Computed values

molybdenum monophosphide (MoP) in P-6m2, unsupported nanowire of diameter 0.63 nm with its axis along [10-10], made, 12 atoms per repeat, as Mo6P6, 300 K, current along the wire by RPBE on rescaled r2SCAN geometries (remark: not checked against measurements; partly reconstructed from the ideal cut) -> ballistic conductance Gb 1.99 G₀, ballistic conductance per unit area 0.493 ×10¹⁵ S/m², ballistic conductance per area normalized to the bulk value 0.826, conductivity ratio σ/σ_bulk assuming equal, constant relaxation times 0.509
electron-induced loss of a singly charged fluorine cation from gas-phase CoOF leaving neutral CoO and 2 free electrons by CCSD(T)//ωB97X-D3(BJ) (remark: not checked against measurements; some of this molecule's thresholds have a large triples correction) -> thermochemical threshold at 0 K 22.39 eV